According to r2SCAN meta-GGA, a (0001)-oriented Hf$_{5}$Al$_{3}$N surface (space group P6$_{3}$/mcm) (a half-occupied layer of Hf$_{2}$N termination above Hf$_{3}$Al$_{3}$) has a vacuum work function of 3.6 eV.

According to HSE06 hybrid DFT, a (111)-oriented NbRuSb half-Heusler surface (Nb termination above Ru, from the bulk band edges) has an ionization potential (IP) of 4.0 eV.

According to r2SCAN with HSE06 band edges, a Cr-for-Ga substitution in α′-Ga$_{2}$S$_{3}$ (space group Cc) (4a (0.16, 0.4, 0.49)) has a (+/0) defect level above the top of the valence band of 0.63 eV, a (+/0) defect level below the bottom of the conduction band of 2.31 eV, a (0/-) defect level above the top of the valence band of 1.65 eV, a (0/-) defect level below the bottom of the conduction band of 1.30 eV, a (-/2-) defect level above the top of the valence band of 2.82 eV and a (-/2-) defect level below the bottom of the conduction band of 0.13 eV.

According to HSE06 hybrid DFT, C$_{9}$H$_{10}$HoNO$_{9}$ (space group P$\bar{1}$) (remark: 4f levels left out) has a theoretical monolayer band gap of 3.95 eV.